HSE predicts that SrGeTeO6 [P-31c] has an optical dielectric constant of 3.12, a refractive index of 1.77, a birefringence δ of 0.150, a normal-incidence reflectance below the band gap of 0.077 and an αel of 12.0 Å³ per formula unit.

r²SCAN gives YRu2Si2 [I4/mmm] a temperature coefficient of resistance (TCR) at 300 K of 0.38 % per K, an electrical resistivity at 77 K of 2.1 μΩ-cm, a resistivity of a 8 nm nanowire along the most favorable of the three axes at 300 K of 22 μΩ-cm, a current-weighted average electron MFP ⟨ℓ⟩ at 300 K of 9.1 nm, a τ_Drude (300 K) of 15 fs and a Wiedemann–Franz estimate of κe at T = 300 K of 48 W m-1 K-1.

r2SCAN+U gives FeCrIrO6 [P-31c] (at 300 K) an a-axis lattice thermal conductivity of 5.7 W m-1 K-1, a lattice thermal conductivity along the b axis of 5.7 W m-1 K-1 and a lattice thermal conductivity along the c axis of 6.0 W m-1 K-1.

r2SCAN+rVV10 predicts that C7H5Br2O2Re [P21/m] has a F_vib(50 K) of 167 meV/atom, a F_vib(100 K) of 164 meV/atom, a F_vib(200 K) of 154 meV/atom, a F_vib(298 K) of 139 meV/atom, a F_vib(600 K) of 68 meV/atom and a F_vib(1000 K) of -68 meV/atom.

r²SCAN predicts that TaO(AsO4) [P4/n] has a frequency of the strongest IR mode of 826 1/cm, a maximum IR mode intensity of 3700 km/mol, a total infrared intensity of 8851 km/mol and a wavenumber of the highest-lying longitudinal polar phonon of 1023 1/cm.

r²SCAN predicts that CaBi6O4(PO4)4 [P-1] (at 300 K) has a frequency at 50% cumulative lattice thermal conductivity of 33 1/cm and a frequency at 90% cumulative lattice thermal conductivity of 225 1/cm.

r²SCAN gives Ti3P-type Ta3Ge a square root of the per-axis mean-square displacement (MSD) of Ta at 298 K of 0.061 Å and a square root of the per-axis mean-square displacement (MSD) of Ge at 298 K of 0.062 Å.

r²SCAN predicts that Gd3RuO7 [Cmc21] (evaluated at temperature T = 300 K) has a median phonon mean free path for heat conduction of 15 nm, a median vg (heat carriers) of 2.7 km s⁻¹ and a median lifetime of the phonons responsible for heat conduction of 4.8 ps.

r2SCAN with spin–orbit coupling predicts that Sr5Si3 [I4/mcm] (remark: The undoped crystal's own electrons and holes change the coefficient by 10 μV/K or more up to 10²¹ per cm³ at 300 K, up to 10²¹ at 600 K and up to 10²¹ at 900 K, and the second set's often at heavier doping and lower temperature too. Those values hang on the overlap, and on giving electrons and holes the same relaxation time. r2SCAN can close a real gap. HSE06 gives these bands no gap) has an intrinsic Saa(300 K) of 14 μV K⁻¹, an intrinsic Saa(600 K) of 14 μV K⁻¹, an intrinsic Saa(900 K) of 4 μV K⁻¹, an intrinsic Seebeck coefficient along the c axis at 300 K of -37 μV K⁻¹, an intrinsic Seebeck coefficient along the c axis at 600 K of -44 μV K⁻¹ and an intrinsic Seebeck coefficient along the c axis at 900 K of -37 μV K⁻¹.

r2SCAN with spin–orbit coupling predicts that valence-band holes in BaYGaS4 [P21/m] has a S at carrier concentration 1e+18 cm⁻³ and T = 900 K of 688 μV K⁻¹, a S at carrier concentration 1e+19 cm⁻³ and T = 900 K of 490 μV K⁻¹, a S at carrier concentration 1e+20 cm⁻³ and T = 900 K of 293 μV K⁻¹ and a S at carrier concentration 1e+21 cm⁻³ and T = 900 K of 102 μV K⁻¹.

HSE06 with spin–orbit coupling gives electrons in BaSi6N8 [Imm2] a largest ratio of power factor to scattering time at 300 K of 7.8 ×10¹⁰ W/(m K² s), a largest ratio of power factor to scattering time at 600 K of 17 ×10¹⁰ W/(m K² s) and a largest ratio of power factor to scattering time at 900 K of 24 ×10¹⁰ W/(m K² s).

HSE gives lithium yttrium polyphosphate [C2/c] an optical dielectric constant of 2.54, a refractive index of 1.59, a birefringence δ of 0.021, a normal-incidence reflectance below the band gap of 0.053 and an αel of 17.9 Å³ per formula unit.

r²SCAN predicts that Ga5As3S3 [Pmm2] has a main Raman peak position of 120 1/cm, an area percentage of the strongest Raman peak of 41, an absolute Raman efficiency of the dominant peak of 2000 ×10⁻⁹ per cm per sr, a Raman efficiency (total) of 4700 ×10⁻⁹ per cm per sr and an average electronic contribution to the dielectric constant of 7.90.

r²SCAN gives calcium orthogermanate [P21/c] a Ca-projected ⟨ωph⟩ of 214 1/cm, a Ge-projected ⟨ωph⟩ of 302 1/cm and an O-projected ⟨ωph⟩ of 421 1/cm.

r²SCAN predicts that ordered ScSe0.75S0.25 [Cmmm] has a maximum phonon energy of 45 meV.

r²SCAN gives AlCr3VSe8 [R3m] an average volume per atom of 21.6 Å³ per atom.

r2SCAN+U predicts that V2(PO4)3 [P-1] has a square root of the per-axis mean-square displacement (MSD) of V at 0 K of 0.038 Å, a square root of the per-axis mean-square displacement (MSD) of P at 0 K of 0.040 Å and a square root of the per-axis mean-square displacement (MSD) of O at 0 K of 0.060 Å.

r²SCAN gives half-Heusler TiRhBi a bandgap temperature coefficient dE_g/dT at 300 K of -0.26 meV/K, a band gap ZPR of -37 meV, a band gap renormalization at 300 K of -94 meV, an Eg(300 K) − Eg(0 K) of -57 meV and an average electronic contribution to the dielectric constant of 19.90.

r2SCAN with spin–orbit coupling gives conduction electrons in double perovskite tricalcium tungstate a S at carrier concentration 1e+18 cm⁻³ and T = 300 K of -553 μV K⁻¹, a S at carrier concentration 1e+19 cm⁻³ and T = 300 K of -358 μV K⁻¹, a S at carrier concentration 1e+20 cm⁻³ and T = 300 K of -186 μV K⁻¹ and a S at carrier concentration 1e+21 cm⁻³ and T = 300 K of -89 μV K⁻¹.

r2SCAN+rVV10 gives MgCd2Se3 [Imm2] (evaluated at temperature T = 300 K) a median phonon mean free path for heat conduction of 120 nm, a median vg (heat carriers) of 1.9 km s⁻¹ and a median lifetime of the phonons responsible for heat conduction of 67 ps.

r²SCAN predicts that orthorhombic sodium tantalate [Pnma] has a F_vib(50 K) of 60 meV/atom, a F_vib(100 K) of 59 meV/atom, a F_vib(200 K) of 48 meV/atom, a F_vib(298 K) of 29 meV/atom, a F_vib(600 K) of -66 meV/atom and a F_vib(1000 K) of -248 meV/atom.

r²SCAN predicts that Li4Sr3Ge2N6 [C2/m] has a root mean square displacement (RMSD) of Li along the crystallographic a axis at 298 K of 0.111 Å, a Li rms displacement from equilibrium along b, ⟨u_b²⟩^(1/2), at 298 K of 0.118 Å, an rms vibrational amplitude of lithium in the c direction at 298 K of 0.109 Å, a root mean square displacement (RMSD) of Sr along the crystallographic a axis at 298 K of 0.096 Å, a Sr rms displacement from equilibrium along b, ⟨u_b²⟩^(1/2), at 298 K of 0.104 Å and an rms vibrational amplitude of strontium in the c direction at 298 K of 0.096 Å.

r²SCAN predicts that BaPd3Zn2 [P6/mmm] has an a-axis plasma energy of 3.5 eV and an ωp (E ∥ c) of 6.9 eV.

r2SCAN+U predicts that sodium manganese silicate [Pc] has a root mean square displacement (RMSD) of Si along the crystallographic a axis at 298 K of 0.082 Å, a Si rms displacement from equilibrium along b, ⟨u_b²⟩^(1/2), at 298 K of 0.079 Å, an rms vibrational amplitude of silicon in the c direction at 298 K of 0.081 Å, a root mean square displacement (RMSD) of O along the crystallographic a axis at 298 K of 0.112 Å, an O rms displacement from equilibrium along b, ⟨u_b²⟩^(1/2), at 298 K of 0.107 Å and an rms vibrational amplitude of oxygen in the c direction at 298 K of 0.106 Å.